Calculated properties

The (10-13) surface of Hf4Ta3 (P6/mmm) was studied in r2SCAN, where its surface energy equals 2.04 J/m2.
Within HSE06 with spin-orbit coupling, Bi₂Sb₂Se₃ (R-3m, #166) is found to have a band gap by HSE06 with spin-orbit coupling of 0.11 eV and an inversion energy by HSE06 (negative if inverted) of -1.32 eV.
Within r2SCAN+rVV10, Pt₂TeSe₄ (P3m1, #156) is found to have a net magnetic moment of 0.00 μB/atom.
LiBa₃RuNb₄O₁₅ (Pmc2₁, #26) was studied in r2SCAN, where its density equals 5.87 g/cm³, its energy above competing phases equals 45 meV/atom, its cohesive energy equals 6.27 eV/atom and its states at Fermi level equals 0.03 per eV per atom.
MgZrTe3 (I41/amd) was studied in r2SCAN+rVV10, where its density equals 5.18 g/cm³, its energy above competing phases equals 80 meV/atom and its cohesive energy equals 4.03 eV/atom.
HfInGa2 (Pmm2) (no spin) was studied in r2SCAN, where its volume equals 19.7 Å³/atom.
Within r2SCAN, TiAsPSe₆ (R3, #146) is found to have a density of 4.06 g/cm³, an energy above competing phases of 58 meV/atom and a cohesive energy of 3.36 eV/atom.
CsBa2Au2Bi (P-3m1) was studied in r2SCAN+rVV10, where its shear modulus equals 16 GPa and its Young's modulus equals 40 GPa.
Within r2SCAN, TiGa₃Si₂ (P6₃22, #182) is found to have a volume of 15.3 Å³/atom.
Within r2SCAN+U, Zn2GaMoO5 (P3m1) is found to have a largest atomic moment of 1.80 μB, a magnetisation of 0.00 T and a lead of parallel spins over the best other order of -33 meV per magnetic atom.
Nd₃Tb₃CrBiTe(12-30) (P-6, #174) was studied in PBEsol, where its surface energy equals 0.91 J/m2.
Within r2SCAN+rVV10, YAu2InSe5 (P-1) is found to have a volume of 27.7 Å³/atom.
Within r2SCAN+U, SrMnSiO5 (Pnma) (remark: the magnetic order is undecided) is found to have a largest atomic moment of 2.59 μB, a magnetisation of 0.40 T and a lead of parallel spins over the best other order of -0.1 meV per magnetic atom.
Within r2SCAN, V₂Mn₃Ga(0001) (P-3m1, #164) is found to have a work function of 4.54 eV.
Within r2SCAN+rVV10, RuWO₄ (P2₁2₁2, #18) is found to have a density of 9.29 g/cm³ and a cohesive energy of 6.28 eV/atom.
Within r2SCAN+rVV10, SnSb₂Se₃S (R3m, #160) is found to have a net magnetic moment of 0.00 μB/atom.
Within r2SCAN+rVV10, SbSeS (C2/m) (no spin) is found to have a formation energy of -0.25 eV/atom.
Within r2SCAN, Nb₄MnC₂ (Cmcm, #63) is found to have a net magnetic moment of 0.00 μB/atom.
Within r2SCAN+rVV10, ScNbOSe3 (C2/m) is found to have a net magnetic moment of 0.00 μB/atom.
Within r2SCAN, YMn₂Fe₃ (P6mm, #183) is found to have a bulk modulus of 80 GPa.
Within r2SCAN+rVV10, Mn₉Te₂Cl₁₆ (Pnnm, #58) is found to have a net magnetic moment of 0.00 μB/atom.
In₂V₂Te₅ (P6₃/mmc, #194) was studied in r2SCAN+rVV10, where its density equals 5.87 g/cm³, its energy above competing phases equals 3 meV/atom and its cohesive energy equals 3.59 eV/atom.
Within r2SCAN, Ag₃PdGaO₄ (P31m, #157) (remark: the magnetic order is undecided) is found to have a net magnetic moment of 0.04 μB/atom.
The (311) surface of Co2Rh (Fd-3m) was studied in r2SCAN, where its work function equals 4.63 eV.